DFT results

Task: estimate the DFT-HSE06 result for Cu on La's site in hexagonal La2O3 in P-3m1 (net spin 0 μB at charge 0 and 1 μB at charge -1) (remark: it has rearranged away from the named sites; the host also self-traps holes; such energies were too low in their lab check).
Answer: vertical luminescence energy for valence-band hole capture, initial defect charge -1 0.30 eV and vertical hole photoionization energy of the defect in charge state 0 2.79 eV

Q: What does DD-r²SCAN give for a vanadium dopant on a Zr site in monoclinic zirconium oxide in P21/c (spin magnetic moments of 1 and 2 μB in charge states 0 and -1, respectively) (remark: such values missed their lab check)?
A: The classical (Franck-Condon) emission energy for radiative electron capture at charge 0 is 1.83 eV and the vertical photoionisation energy for electron release from charge state -1 is 4.48 eV.

Q: What does DD-r²SCAN give for Lu on Hf's site next to Lu on Hf's site in monoclinic HfO2 in P21/c (net spin 1 μB at charge +1 and 0 μB at charge 0) (remark: such values missed their lab check)?
A: The classical (Franck-Condon) emission energy for radiative electron capture at charge +1 is 4.25 eV.

Q: What does DFT-r2SCAN give for a complex of a vanadium dopant on a Si site and interstitial H in 4H-carborundum in P63mc (at the k site of Si, total magnetic moment 1 μ_B for q = +1 and 2 μ_B for q = 0) (remark: such energies were too low in their lab check)?
A: The classical (Franck-Condon) emission energy for radiative electron capture at charge +1 is 1.10 eV, the vertical photoionisation energy for electron release from charge state 0 is 2.00 eV, the vertical luminescence energy for valence-band hole capture, initial defect charge 0 is 0.61 eV and the vertical hole photoionization energy of the defect in charge state +1 is 1.50 eV.